First-principles data

surface reaction CH3CH2I_ads → CH3CHI_ads + H_ads on single-crystal Ru(0001) by rev-vdW-DF2 (remark: this method missed its lab check; only an estimate, as no saddle converged; further bonds break past the saddle; the top lies below the separated reactants or products) → activation energy (Ea) relative to the adsorbed reactant state 0.15 eV, energy of the activated complex relative to the reactant in the gas phase -1.28 eV